{"compound": "AlN", "system": "substitutional tin on the aluminum site (Sn_Al), in the q = +1 charge state", "method": "HSE06 (partly with r²SCAN force constants) + T-matrix", "remark": "not checked against measurements; the defect's scattering is probably a little low; a weak resonance can come from the cell's size", "phonon frequency at the scattering resonance [THz]": 4.1}